At the HSE06 level, interstitial hydrogen near the interfaces of SiO2 with the two polar faces of 4H-SiC (model 3) (2.3 Å into the 4H-SiC from interface 2, the C face, (000-1), of 4H-SiC against SiO2, bonded to 1 C at charge +1, bonded to 3 Si at charge -1) (remark: one site in one model; a metastable level; this method missed its lab check) shows a trap energy E_T − E_V for the +1/0 transition, with E_V of 4H-SiC of 2.74 eV, a thermodynamic charge-transition level ε(+1/0) below the conduction-band minimum of 4H-SiC of 0.39 eV, a (+1/0) charge transition level above the VBM of amorphous SiO2 of 5.41 eV and an E_CBM(a-SiO2) − ε(+1/0) of 2.06 eV.